interstitially incorporated Mo in amorphous La$_2$O$_3$, charge state q = +6, electron chemical potential at midgap, average over the cells' most stable sites
functional: PBEsol on r²SCAN geometries
remark: not checked against measurements; a learned potential made the glass; the glass settled further in some cells; this method may prefer other sites
solution energy (against bulk Mo): 0.40 eV
solution energy (against a free Mo atom): -6.72 eV

fluorosilicate glass (SiOF) with 7% F (modelled as Si36F8O68), one H2O molecule, at one cell's lowest site, centred 3.23 Å from the nearest atom of the undisturbed glass, closest contact H to F 2.33 Å
functional: PBE0-D3(BJ) on r²SCAN+rVV10 geometries
remark: not checked against measurements; the glass is a bond-switching model
solution energy (from the free gas, negative if bound): -0.50 eV

Mg dissolved interstitially in low-k organosilicate glass (SiCOH) with two CH3 groups for every three Si, charge state q = +1, electron chemical potential at midgap, average over the cells' most stable sites
functional: HSE06 on r²SCAN geometries
remark: not checked against measurements; the glass is a bond-switching model
solution energy (against a free Mg atom): -0.62 eV

niobium(IV) carbide [Fm$\bar{3}$m], substitutional aluminum on the carbon site (Al$_{\mathrm{C}}$), rich limits from the elemental reference phases or the onset of spontaneous vacancy formation, neglecting secondary compound phases
functional: optB86b-vdW on r²SCAN geometries
remark: not checked against measurements
solution energy (Nb-rich, Al from bulk Al): 4.39 eV
solution energy (C-rich, Al from bulk Al): 4.52 eV